Relaxed structures from a DFT study of Be on Ga's site next to Si on In's site in InGaAs2 (P-4m2)

They can include metastable forms and reference structures, such as a clean host or a free molecule. Learned potentials proposed many of the starting structures, and made any amorphous part.

A periodic cell (As128BeGa63In63Si), relaxed in HSE06:
256
Lattice="-16.6389 0 11.8529 16.6389 0 11.8529 0 16.6389 -11.8529" pbc="T T T"
As 0.008 14.728 -10.391
Ga -2.084 14.621 -8.93
Ga 2.1 14.678 -8.899
In -4.141 12.5 -5.953
In 4.139 12.505 -5.951
In 0.001 8.328 -5.929
In 0.007 12.499 -5.937
As 0.002 6.248 -4.33
As -4.151 10.414 -4.348
As 0.001 10.413 -4.343
As 4.15 10.417 -4.349
As -8.337 14.565 -4.319
As -4.16 14.563 -4.334
As 0.007 14.581 -4.348
As 4.155 14.579 -4.349
As 8.33 14.565 -4.326
Ga 2.081 6.247 -2.958
Ga -2.077 6.251 -2.962
Ga -6.234 10.408 -2.972
Ga -2.077 10.408 -2.97
Ga 2.079 10.406 -2.968
Ga 6.23 10.405 -2.97
Ga -6.245 14.563 -2.963
Ga -2.072 14.57 -2.973
Ga 2.082 14.563 -2.971
Ga 6.236 14.567 -2.973
Ga 10.41 14.561 -2.954
Ga -10.419 14.569 -2.942
As -2.077 8.328 -1.595
As 2.08 8.326 -1.594
As -6.237 12.482 -1.596
As -2.075 12.487 -1.601
As 2.079 12.483 -1.598
As 6.233 12.485 -1.601
Si 0.01 0.036 0.033
In 0.01 4.078 0.013
In -4.166 4.167 0.001
In -4.161 8.323 -0.001
In 0.002 8.281 0.006
In 4.159 8.311 0.007
In 8.318 8.316 0.002
In -12.469 12.482 0.009
In -8.315 12.482 0.004
In -4.154 12.483 -0.003
In 0.001 12.466 0.001
In 4.156 12.478 0
In 8.31 12.48 -0.001
In 12.468 12.472 0.002
In 4.162 4.114 0.051
As 0.117 1.913 1.536
As -4.155 2.091 1.601
As -8.327 6.239 1.598
As -4.162 6.243 1.596
As 0.007 6.184 1.589
As 4.158 6.232 1.598
As 8.322 6.237 1.6
As -12.475 10.399 1.595
As -8.314 10.4 1.598
As -4.158 10.403 1.596
As 0 10.378 1.593
As 4.157 10.398 1.596
As 8.311 10.402 1.598
As 12.475 10.395 1.594
As -12.464 14.562 1.595
As -8.313 14.562 1.599
As -4.157 14.562 1.595
As 0 14.554 1.592
As 4.157 14.56 1.595
As 8.31 14.561 1.597
As 12.463 14.554 1.593
As 4.041 2.09 1.696
Ga -2.03 2.03 2.895
Be 2.093 2.025 2.917
Ga 6.188 2.082 2.945
Ga -6.243 2.083 2.969
Ga -10.407 6.234 2.973
Ga -6.243 6.241 2.962
Ga -2.072 6.216 2.953
Ga 2.082 6.155 2.983
Ga 6.235 6.233 2.964
Ga 10.403 6.233 2.971
Ga -14.558 10.432 2.958
Ga -10.395 10.401 2.967
Ga -6.233 10.406 2.973
Ga -2.078 10.388 2.964
Ga 2.079 10.373 2.967
Ga 6.23 10.403 2.975
Ga 10.392 10.398 2.964
Ga 14.559 10.417 2.956
Ga -10.389 14.568 2.973
Ga -6.233 14.563 2.97
Ga -2.077 14.557 2.962
Ga 2.077 14.553 2.963
Ga 6.23 14.561 2.972
Ga 10.383 14.56 2.971
As 2.084 0.143 4.235
As 2.057 3.987 4.189
As -2.068 0.008 4.334
As -2.044 4.116 4.287
As -6.239 4.161 4.334
As 6.23 4.156 4.332
As -10.4 8.319 4.334
As -6.241 8.32 4.334
As -2.075 8.303 4.324
As 2.078 8.279 4.318
As 6.236 8.318 4.332
As 10.399 8.318 4.333
As -14.581 12.544 4.283
As -10.398 12.482 4.334
As -6.226 12.489 4.35
As -2.079 12.477 4.334
As 2.08 12.469 4.332
As 10.395 12.48 4.335
As 14.585 12.521 4.288
As 6.224 12.488 4.35
In -8.325 0.003 5.934
In -4.157 0.003 5.923
In 0.059 0.012 5.884
In 4.115 0.012 5.883
In 8.313 0.003 5.926
In -4.129 4.14 5.893
In 0.059 4.138 5.868
In 4.087 4.128 5.852
In -8.322 4.157 5.932
In 8.309 4.157 5.924
In -12.483 8.324 5.925
In -8.321 8.317 5.931
In -4.154 8.314 5.92
In 0.007 8.304 5.92
In 4.15 8.307 5.921
In 8.315 8.319 5.926
In 12.481 8.323 5.924
In -8.318 12.483 5.932
In 0.001 12.469 5.926
In 8.313 12.485 5.935
In -12.498 4.143 5.956
In 12.493 4.144 5.951
In -4.141 12.498 5.954
In 4.14 12.496 5.955
As -8.334 2.079 7.532
As -4.159 2.081 7.519
As 0.004 2.08 7.504
As 4.157 2.081 7.503
As 8.329 2.079 7.526
As -12.481 6.243 7.524
As -8.323 6.237 7.527
As -4.15 6.223 7.502
As 0.006 6.212 7.494
As 4.144 6.206 7.486
As 8.315 6.238 7.519
As 12.481 6.241 7.524
As -8.322 10.4 7.522
As -4.16 10.396 7.52
As 0.001 10.389 7.518
As 4.159 10.393 7.519
As 8.319 10.4 7.522
As 0.002 14.56 7.523
As -12.518 2.058 7.571
As 12.517 2.059 7.568
As -4.12 14.586 7.57
As 4.119 14.584 7.569
Ga -14.609 2.096 8.949
Ga -10.413 2.082 8.91
Ga -6.243 2.08 8.889
Ga -2.069 2.078 8.878
Ga 2.081 2.078 8.875
Ga 6.234 2.081 8.878
Ga 10.408 2.082 8.897
Ga 14.609 2.097 8.94
Ga -10.404 6.236 8.902
Ga -6.232 6.23 8.88
Ga -2.069 6.225 8.871
Ga 2.078 6.23 8.872
Ga 6.222 6.227 8.869
Ga 10.394 6.245 8.888
Ga -6.242 10.393 8.89
Ga -2.079 10.383 8.883
Ga 2.081 10.385 8.884
Ga 6.238 10.395 8.891
Ga -2.026 14.556 8.942
Ga 2.03 14.559 8.945
As 6.234 8.309 10.249
As -10.46 0.008 10.284
As -6.259 0.002 10.261
As -2.083 0.004 10.257
As 2.084 0.002 10.255
As 6.254 0.004 10.256
As 10.444 0.002 10.268
As -14.549 4.177 10.281
As -10.414 4.158 10.276
As -6.24 4.158 10.258
As -2.078 4.156 10.253
As 2.078 4.157 10.252
As 6.235 4.157 10.253
As 10.396 4.164 10.259
As 14.567 4.176 10.278
As -10.404 8.325 10.257
As -6.239 8.312 10.254
As -2.077 8.307 10.251
As 2.08 8.31 10.253
As 10.4 8.327 10.254
As -6.245 12.476 10.258
As -2.086 12.463 10.264
As 2.088 12.464 10.265
As 6.242 12.477 10.261
In -4.169 0.003 11.85
In 0.002 0 11.849
In 4.167 0 11.849
In -4.157 4.157 11.85
In 0.002 4.171 11.849
In 4.155 4.159 11.849
In -4.158 8.313 11.848
In 0.001 8.347 11.85
In 8.315 8.319 11.85
In 0.002 12.524 11.831
In -8.349 0.008 11.858
In 8.34 0.003 11.853
In 12.514 0.008 11.886
In -12.513 0.056 11.936
In -8.321 4.156 11.856
In 8.312 4.161 11.852
In 4.159 8.318 11.851
As -4.167 2.08 13.45
As -0.002 2.085 13.445
As 4.158 2.08 13.448
As -4.159 6.237 13.449
As 4.158 6.238 13.449
As 0 6.258 13.445
As 0.001 10.448 13.44
As -8.34 2.081 13.458
As 8.317 2.081 13.451
Ga -6.25 2.08 14.82
Ga -2.082 2.083 14.814
Ga 2.076 2.083 14.815
Ga 6.233 2.08 14.823
Ga -2.08 6.248 14.816
Ga 2.079 6.252 14.817
As -10.403 0.007 16.187
As -6.234 0.002 16.196
As -2.08 0.001 16.185
As 2.078 -0.001 16.185
As 6.23 0.001 16.197
As 10.395 0.002 16.188
As -6.232 4.152 16.202
As -2.081 4.163 16.187
As 2.079 4.164 16.187
As 6.226 4.152 16.203
As -2.078 8.334 16.179
As 2.078 8.342 16.178
In -4.152 0.003 17.791
In -0.001 0.003 17.778
In 4.148 0.003 17.795
In -0.001 4.17 17.78
As 0.002 2.082 19.378
As -1.911 0.01 22.264
As 1.928 0.005 22.267

A periodic cell (As128BeGa63In63Si), relaxed in DD-r2SCAN (8% exact exchange):
256
Lattice="-16.578 0 11.8196 16.578 0 11.8196 0 16.578 -11.8196" pbc="T T T"
As 0.008 14.672 -10.359
Ga -2.077 14.566 -8.905
Ga 2.093 14.62 -8.875
In 0.002 8.296 -5.913
In -4.125 12.453 -5.936
In 0.007 12.452 -5.92
In 4.124 12.458 -5.934
As 0.003 6.223 -4.314
As -4.135 10.375 -4.333
As 0.001 10.374 -4.327
As 4.135 10.377 -4.333
As -8.305 14.511 -4.304
As -4.144 14.509 -4.318
As 0.007 14.525 -4.331
As 4.141 14.524 -4.332
As 8.3 14.51 -4.311
Ga -2.069 6.228 -2.954
Ga -6.21 10.369 -2.964
Ga -2.068 10.369 -2.961
Ga 2.072 10.367 -2.959
Ga 6.208 10.366 -2.962
Ga -6.222 14.509 -2.955
Ga -2.064 14.515 -2.964
Ga 2.075 14.509 -2.962
Ga 6.215 14.512 -2.964
Ga 2.075 6.223 -2.95
Ga -10.38 14.513 -2.934
Ga 10.373 14.506 -2.946
As -2.069 8.297 -1.594
As 2.073 8.295 -1.594
As -6.214 12.436 -1.595
As -2.067 12.44 -1.6
As 2.072 12.436 -1.597
As 6.21 12.438 -1.6
Si 0.008 0.033 0.03
In 0.009 4.064 0.012
In 4.149 4.099 0.048
In -4.15 4.151 0
In 0.003 8.25 0.005
In -4.145 8.291 -0.001
In 4.144 8.279 0.007
In 8.288 8.285 0.002
In -12.423 12.436 0.008
In -8.284 12.435 0.004
In -4.138 12.436 -0.003
In 0.002 12.418 0.001
In 4.141 12.431 0
In 8.28 12.433 -0.001
In 12.423 12.425 0.001
As 0.111 1.904 1.531
As -4.142 2.082 1.599
As -8.296 6.215 1.597
As -4.146 6.219 1.595
As 0.007 6.16 1.588
As 4.143 6.209 1.597
As 8.293 6.213 1.599
As 0.001 10.338 1.592
As -12.429 10.36 1.595
As -8.283 10.362 1.597
As -4.142 10.364 1.595
As 4.143 10.359 1.596
As 8.281 10.362 1.598
As 12.43 10.356 1.594
As -12.417 14.508 1.594
As -8.282 14.508 1.598
As -4.141 14.508 1.594
As 0.001 14.5 1.591
As 4.142 14.506 1.594
As 8.28 14.506 1.596
As 12.417 14.5 1.592
As 4.035 2.081 1.691
Ga -2.026 2.021 2.886
Be 2.089 2.017 2.91
Ga 6.17 2.074 2.936
Ga -2.064 6.192 2.945
Ga 14.506 10.378 2.948
Ga -6.221 2.075 2.96
Ga 2.075 6.136 2.975
Ga -10.368 6.21 2.965
Ga -6.22 6.217 2.954
Ga 6.213 6.209 2.956
Ga 10.365 6.209 2.962
Ga -2.07 10.349 2.956
Ga 2.072 10.336 2.958
Ga -14.503 10.392 2.95
Ga -10.356 10.362 2.958
Ga -6.209 10.367 2.964
Ga 6.208 10.364 2.966
Ga 10.355 10.359 2.956
Ga -10.35 14.513 2.965
Ga -6.21 14.508 2.961
Ga -2.069 14.503 2.954
Ga 2.07 14.499 2.955
Ga 6.207 14.507 2.963
Ga 10.346 14.506 2.962
As 2.077 0.133 4.224
As 2.05 3.979 4.178
As -2.06 0.007 4.318
As -6.216 4.145 4.318
As -2.036 4.099 4.271
As 6.208 4.14 4.316
As -10.361 8.287 4.318
As -6.217 8.289 4.317
As -2.067 8.271 4.308
As 2.071 8.25 4.302
As 6.214 8.287 4.316
As 10.361 8.287 4.317
As -10.359 12.435 4.318
As -6.203 12.443 4.334
As -2.071 12.43 4.318
As 2.073 12.423 4.316
As 6.202 12.442 4.334
As 10.357 12.434 4.319
As -14.527 12.495 4.267
As 14.532 12.475 4.272
As 2.072 16.576 4.316
In 4.074 4.115 5.838
In -8.293 0.002 5.917
In -4.141 0.003 5.907
In 0.059 0.01 5.869
In 4.101 0.009 5.869
In 8.283 0.002 5.909
In -12.451 4.126 5.939
In -8.29 4.141 5.916
In -4.113 4.123 5.876
In 0.058 4.124 5.854
In 8.279 4.141 5.907
In 12.447 4.127 5.934
In -12.436 8.293 5.908
In -8.29 8.285 5.913
In -4.138 8.282 5.903
In 0.007 8.273 5.903
In 4.136 8.277 5.905
In 8.285 8.288 5.909
In 12.436 8.291 5.907
In -8.287 12.436 5.915
In 0.002 12.422 5.909
In 4.125 12.45 5.938
In 8.283 12.439 5.918
In -4.125 12.451 5.937
As -8.302 2.071 7.514
As -4.143 2.073 7.501
As 0.004 2.071 7.487
As 4.143 2.072 7.485
As 8.299 2.07 7.508
As -12.434 6.219 7.507
As -8.291 6.213 7.509
As -4.134 6.199 7.484
As 0.006 6.189 7.478
As 4.13 6.184 7.47
As 8.285 6.214 7.501
As 12.435 6.217 7.506
As 0.001 10.35 7.501
As -8.291 10.36 7.505
As -4.144 10.357 7.503
As 4.145 10.354 7.502
As 8.29 10.361 7.504
As 0.003 14.506 7.506
As -12.472 2.05 7.554
As 12.472 2.05 7.55
As -4.104 14.531 7.551
As 4.105 14.53 7.552
Ga 2.075 2.069 8.85
Ga -2.062 6.201 8.847
Ga 2.072 6.207 8.848
Ga 6.2 6.204 8.845
Ga -14.554 2.088 8.924
Ga -10.374 2.074 8.884
Ga -6.22 2.072 8.863
Ga -2.061 2.069 8.853
Ga 6.211 2.072 8.853
Ga 10.371 2.074 8.871
Ga 14.556 2.088 8.915
Ga -10.365 6.213 8.876
Ga -6.208 6.206 8.854
Ga 10.357 6.221 8.863
Ga -2.071 10.344 8.858
Ga 2.075 10.346 8.859
Ga -6.218 10.354 8.865
Ga 6.217 10.357 8.866
Ga -2.019 14.501 8.915
Ga 2.023 14.505 8.92
As -10.419 0.006 10.249
As -6.236 0.001 10.229
As -2.075 0.002 10.224
As 2.077 0.001 10.222
As 6.232 0.002 10.223
As 10.406 0.001 10.235
As -10.373 4.143 10.242
As -6.216 4.142 10.226
As -2.069 4.139 10.221
As 2.071 4.141 10.219
As 6.212 4.141 10.22
As 10.358 4.148 10.226
As -14.495 4.162 10.249
As 14.514 4.161 10.243
As -10.365 8.294 10.225
As -6.215 8.281 10.222
As -2.069 8.276 10.219
As 2.073 8.279 10.221
As 6.212 8.278 10.217
As 10.362 8.295 10.221
As -6.222 12.429 10.226
As -2.077 12.416 10.231
As 2.081 12.417 10.232
As 6.219 12.431 10.228
In -8.317 0.006 11.824
In -4.153 0.001 11.816
In 0.003 -0.001 11.816
In 4.152 -0.001 11.815
In 8.31 0.002 11.819
In -8.289 4.14 11.823
In -4.141 4.141 11.817
In 4.14 4.143 11.816
In 8.282 4.145 11.818
In 0.003 4.155 11.816
In -4.143 8.282 11.815
In 0.002 8.315 11.817
In 4.145 8.287 11.818
In 8.286 8.288 11.817
In 0.002 12.476 11.799
In 12.466 0.007 11.852
In -12.464 0.054 11.9
As -8.305 2.073 13.424
As -4.15 2.071 13.416
As -0.001 2.077 13.41
As 4.143 2.071 13.414
As 8.286 2.073 13.417
As -4.143 6.213 13.415
As 0.001 6.234 13.411
As 4.143 6.214 13.414
As 0.001 10.408 13.406
Ga -6.225 2.071 14.778
Ga -2.073 2.074 14.772
Ga 2.069 2.074 14.773
Ga 6.211 2.071 14.781
Ga -2.071 6.224 14.774
Ga 2.072 6.228 14.775
As -10.365 0.006 16.137
As -6.211 0.001 16.146
As -2.071 0 16.136
As 6.208 0 16.147
As 10.358 0.001 16.139
As -2.073 4.146 16.137
As 2.073 4.148 16.137
As -2.069 8.302 16.13
As 2.071 8.309 16.128
As -6.208 4.135 16.153
As 6.204 4.136 16.154
In -4.136 0.002 17.74
In 0 0.002 17.728
In 4.133 0.002 17.744
In 0 4.154 17.729
As 0.002 2.074 19.327
As -1.906 0.007 22.196
As 1.923 0.004 22.201

A periodic cell (As128BeGa63In63Si), relaxed in r2SCAN:
256
Lattice="-16.6121 0 11.8449 16.6121 0 11.8449 0 16.6121 -11.8449" pbc="T T T"
As 0.008 14.702 -10.381
Ga -2.081 14.596 -8.925
Ga 2.097 14.651 -8.895
In 0.002 8.314 -5.925
In -4.133 12.479 -5.949
In 0.007 12.478 -5.933
In 4.132 12.484 -5.947
As 0.003 6.237 -4.322
As -4.143 10.397 -4.341
As 0.002 10.396 -4.335
As 4.144 10.399 -4.342
As -8.323 14.541 -4.312
As -4.153 14.539 -4.327
As 8.317 14.54 -4.319
As 0.007 14.556 -4.339
As 4.149 14.554 -4.34
Ga -2.073 6.241 -2.96
Ga 2.079 6.236 -2.956
Ga -6.223 10.39 -2.97
Ga -2.072 10.391 -2.968
Ga 2.076 10.388 -2.966
Ga 6.221 10.388 -2.969
Ga -6.235 14.539 -2.961
Ga -2.068 14.545 -2.97
Ga 2.079 14.539 -2.968
Ga 6.227 14.542 -2.971
Ga 10.394 14.536 -2.953
Ga -10.401 14.543 -2.941
As -2.073 8.314 -1.598
As 2.077 8.312 -1.598
As -6.226 12.461 -1.6
As -2.071 12.466 -1.604
As 2.076 12.462 -1.602
As 6.223 12.464 -1.605
Si 0.009 0.034 0.031
In 0.009 4.071 0.012
In 4.158 4.107 0.049
In -4.159 4.159 0
In -4.153 8.308 -0.001
In 0.003 8.266 0.005
In 4.153 8.296 0.007
In 8.305 8.302 0.002
In 0.002 12.444 0.001
In -12.448 12.461 0.008
In -8.301 12.461 0.004
In -4.147 12.462 -0.003
In 4.15 12.457 0.001
In 8.297 12.458 0
In 12.448 12.45 0.001
As 0.113 1.908 1.536
As -4.15 2.086 1.603
As -8.313 6.228 1.602
As -4.154 6.232 1.6
As 0.008 6.173 1.593
As 4.152 6.221 1.601
As 8.31 6.225 1.604
As -12.454 10.382 1.599
As -8.3 10.383 1.602
As -4.15 10.386 1.599
As 0.001 10.359 1.597
As 4.151 10.38 1.6
As 8.298 10.384 1.602
As 12.456 10.377 1.598
As -12.443 14.538 1.598
As -8.299 14.538 1.602
As -4.15 14.538 1.599
As 0.001 14.53 1.595
As 4.151 14.536 1.599
As 8.297 14.536 1.601
As 12.442 14.529 1.596
As 4.042 2.086 1.696
Ga -2.029 2.025 2.892
Be 2.092 2.021 2.915
Ga 6.181 2.078 2.942
Ga -6.233 2.079 2.967
Ga 2.08 6.147 2.981
Ga -10.39 6.223 2.971
Ga -6.232 6.23 2.96
Ga -2.067 6.204 2.951
Ga 6.226 6.222 2.962
Ga 10.387 6.221 2.969
Ga -14.533 10.414 2.956
Ga -10.377 10.383 2.964
Ga -6.222 10.389 2.971
Ga -2.074 10.371 2.962
Ga 2.076 10.357 2.965
Ga 6.22 10.385 2.973
Ga 10.376 10.38 2.962
Ga 14.536 10.4 2.954
Ga -10.372 14.543 2.971
Ga -6.223 14.538 2.967
Ga -2.073 14.533 2.96
Ga 2.074 14.529 2.962
Ga 6.22 14.537 2.97
Ga 10.367 14.535 2.968
As 2.081 0.136 4.23
As 2.054 3.985 4.184
As -2.064 0.007 4.326
As -2.039 4.107 4.278
As 6.221 4.148 4.324
As -6.228 4.154 4.327
As -10.383 8.304 4.326
As -6.23 8.306 4.326
As -2.071 8.288 4.316
As 2.075 8.266 4.31
As 6.227 8.304 4.324
As 10.383 8.304 4.325
As 2.077 12.448 4.325
As -14.557 12.523 4.275
As -10.381 12.461 4.326
As -6.215 12.468 4.342
As -2.075 12.456 4.326
As 6.215 12.468 4.343
As 10.379 12.459 4.327
As 14.562 12.501 4.279
In 4.082 4.123 5.849
In -8.311 0.002 5.93
In -4.15 0.002 5.919
In 0.059 0.01 5.881
In 4.109 0.01 5.88
In 8.3 0.002 5.921
In -8.307 4.15 5.928
In -4.121 4.131 5.888
In 0.059 4.132 5.866
In 8.296 4.149 5.92
In 12.473 4.136 5.948
In -12.462 8.31 5.921
In -8.307 8.302 5.926
In -4.147 8.299 5.916
In 0.007 8.29 5.916
In 4.145 8.293 5.917
In 8.302 8.305 5.921
In 12.462 8.308 5.92
In 0.002 12.448 5.922
In -8.304 12.462 5.927
In 8.3 12.464 5.931
In -12.477 4.135 5.953
In -4.134 12.477 5.95
In 4.133 12.475 5.952
As -8.319 2.075 7.531
As -4.151 2.077 7.518
As 0.005 2.075 7.503
As 4.151 2.076 7.502
As 8.316 2.075 7.525
As -12.46 6.232 7.524
As -8.308 6.226 7.526
As -4.142 6.212 7.501
As 0.006 6.201 7.495
As 4.138 6.196 7.486
As 8.302 6.227 7.518
As 12.461 6.23 7.524
As -8.308 10.382 7.521
As -4.153 10.378 7.519
As 0.002 10.371 7.517
As 4.154 10.375 7.518
As 8.307 10.382 7.521
As 0.002 14.536 7.523
As -12.498 2.054 7.572
As 12.498 2.054 7.568
As -4.113 14.561 7.569
As 4.113 14.56 7.57
Ga -14.585 2.092 8.943
Ga -10.395 2.078 8.903
Ga -6.232 2.076 8.882
Ga -2.065 2.073 8.872
Ga 2.079 2.073 8.868
Ga 6.224 2.076 8.871
Ga 10.392 2.078 8.89
Ga 14.586 2.093 8.934
Ga -10.386 6.226 8.895
Ga -6.221 6.219 8.873
Ga -2.065 6.214 8.865
Ga 2.076 6.219 8.866
Ga 6.213 6.216 8.863
Ga 10.378 6.234 8.882
Ga -6.231 10.376 8.883
Ga -2.076 10.365 8.876
Ga 2.079 10.367 8.878
Ga 6.23 10.378 8.885
Ga -2.023 14.531 8.935
Ga 2.027 14.535 8.94
As -6.249 0.001 10.249
As -2.079 0.003 10.245
As 2.082 0.001 10.243
As 6.245 0.002 10.244
As -2.073 4.148 10.242
As 2.076 4.149 10.24
As 6.225 4.149 10.241
As -6.229 4.15 10.246
As 10.38 4.157 10.247
As -10.386 8.311 10.245
As -6.228 8.298 10.242
As -2.073 8.293 10.239
As 2.077 8.296 10.241
As 6.225 8.295 10.237
As 10.384 8.312 10.242
As -6.235 12.455 10.246
As 6.232 12.456 10.249
As -10.441 0.006 10.27
As 10.427 0.001 10.256
As -14.525 4.171 10.27
As -10.395 4.151 10.263
As 14.544 4.17 10.265
As -2.082 12.441 10.252
As 2.085 12.442 10.253
In -8.335 0.007 11.849
In -4.161 0.002 11.841
In 0.003 -0.001 11.841
In 4.161 -0.001 11.841
In 8.327 0.001 11.845
In -8.306 4.148 11.848
In -4.149 4.149 11.842
In 0.003 4.164 11.842
In 4.149 4.151 11.841
In 8.299 4.153 11.844
In -4.151 8.299 11.84
In 0.002 8.333 11.842
In 4.154 8.303 11.843
In 8.303 8.305 11.842
In 0.002 12.502 11.823
In 12.492 0.007 11.877
In -12.49 0.055 11.925
As -4.159 2.076 13.445
As -0.002 2.081 13.44
As 4.152 2.075 13.444
As 8.303 2.077 13.447
As -4.151 6.226 13.444
As 0.001 6.248 13.441
As 4.152 6.227 13.444
As 0.001 10.43 13.436
As -8.323 2.077 13.453
Ga -6.238 2.075 14.81
Ga -2.078 2.079 14.804
Ga 2.073 2.079 14.805
Ga 6.224 2.075 14.813
Ga -2.076 6.237 14.805
Ga 2.076 6.241 14.807
As -10.387 0.006 16.17
As -6.224 0.001 16.18
As -2.076 0 16.169
As 2.076 -0.002 16.169
As 6.22 0 16.181
As 10.379 0.001 16.172
As -6.221 4.144 16.187
As 6.216 4.144 16.188
As -2.077 4.155 16.171
As 2.077 4.157 16.171
As -2.073 8.319 16.163
As 2.075 8.327 16.162
In -4.145 0.002 17.778
In 0 0.002 17.766
In 4.142 0.003 17.783
In 0 4.163 17.767
As 0.002 2.078 19.369
As -1.91 0.008 22.243
As 1.927 0.005 22.249
